Crystal  System  Theory  Remark  Activation barrier from the adsorbed state [eV]  ΔETS (vs. separated reactants) [eV]
amorphous SiO2 with 4.1 OH per nm²  reaction Si(nBu)(OH)3 → C4H11O3Si* + H* (by O-H scission, opening one of the surface's Si-O bonds; Si(nBu)(OH)3 = butyltrihydroxysilane), 1.45 nm² cell  HSE06-D3(BJ)//r2SCAN+rVV10  r2SCAN+rVV10 missed its lab check on barriers; one patch of a glass that a learned potential made; the slab has a lower form  0.96  -0.51